Computed values

Compound; Method; Remark; Activation energy for adatom hopping on the upper terrace [eV]; Energy barrier for hops parallel to the step, at its lower edge [eV]; Step-descent barrier by hopping, from the upper step edge [eV]; ΔEES for the hopping mechanism, ETS(descent) − ETS(terrace) [eV]; Interlayer diffusion barrier by the exchange (push-out) mechanism, from the upper step edge [eV]; Ehrlich–Schwoebel barrier for exchange (step-descent saddle energy minus terrace saddle energy) [eV]
Ir/Ir(111), single adatom at a B-type step with alternating Ir and Mn edge atoms; RPBE; "the same calculation in r2SCAN+rVV10 missed its lab check on barriers; the adatom is metastable, as it's lower once it enters or rearranges the surface; the added element's arrangement is assumed"; 0.359; 0.714; 0.838; 0.170; 0.266; -0.402
Cu adatom at a close-packed step on Cu(100) with Ag at alternate step-edge sites; r2SCAN+rVV10; "this method missed its lab check on barriers; the adatom is metastable, as it's lower once it enters or rearranges the surface; the added element's arrangement is assumed"; 0.623; 0.492; 0.907; 0.468; 0.272; -0.167